Simulation summary

formula; case; method; remark; longitudinal surface stress along the 5.09 Å edge of the surface cell (negative if compressive) [N/m]; surface stress in the in-plane direction orthogonal to the 5.09 Å edge of the surface cell (positive values tensile) [N/m]; magnitude of the surface shear stress along the 5.09 Å cell edge [N/m]
freestanding (011)-oriented monoclinic HfO2 (P21/c) thin film with a thickness of 6 cation layers; zero adsorbate coverage; r2SCAN+rVV10; not checked against measurements; -1.84; 1.93; 0.29